A neutral Ga-on-Zn antisite (14-fold site) in Pd4Zn2GaSn in P4/mmm (32-atom cell, from the pure elements) was studied in PBEsol, where its formation energy equals 0.12 eV. Within r2SCAN+SOC, a neutral interstitial nitrogen atom in tetragonal Ti2WGe2 in #127 (30-atom host supercell, chemical potentials taken from the elemental phases) (remark: doubtful: it includes the strain energy of another functional's geometry) is found to have a formation energy of -0.71 eV.